First-principles data

Compound & Space group & Functional & Remark & Formation energy referenced to the Cm phases of Ge4Si9C and Sn4Si9C [meV atom⁻¹] \\
\hline
Sn2Ge2Si9C & Cm & BEEF-vdW & doubtful: it includes the strain energy of another functional's geometry & 7.555 \\